LDA run on perovskite SrHfO3 with 1 Bi and 1 Na both substituting for Sr per 8 formula units, unstressed, most stable arrangement identified, Pm space group, pseudo-cubic notation with a ≤ b ≤ c (remark: not checked against measurements; functionals give different space groups; includes local shifts around the defects) finished: mean polar displacement of Hf along a = 0.008 Å, mean polar displacement of Hf along b = 0.019 Å, mean polar displacement of Hf along c = 0.000 Å
PBEsol run on Ruddlesden-Popper-type Ca5Hf4O13, cell and ions fully relaxed at 0 GPa, Cmc2₁, Ruddlesden-Popper prototype axes ordered a ≤ b (remark: not checked against measurements) finished: mean polar displacement of Hf along a = 0.020 Å, mean polar displacement of Hf along b = 0.020 Å, mean polar displacement of Hf along c = 0.000 Å, ionic polarization from formal charges = 7.9 μC/cm²